Computed values

compound; symmetry; system; functional; remark; extra thermal resistivity at T = 300 K [m K/kW]
β-Si3N4; P63/m; H on N's site, 2c (on the threefold axis) N site, charge +2, no free-carrier scattering, 1e20 defects/cm³, averaged over directions; PBEsol (partly with r2SCAN force constants) + T-matrix and Boltzmann transport; "the same calculation in r2SCAN missed its lab check on dopants that give free carriers; the defect's scattering is probably a little low; this method makes the pure crystal's conductivity far too high; rough, as a distortion around the defect is nearly unstable"; 6.4